Calculated properties

At the PBEsol level, Mg3 S1 Se1 Te1 (P3m1) shows a volume of 27.1 Å³ per atom.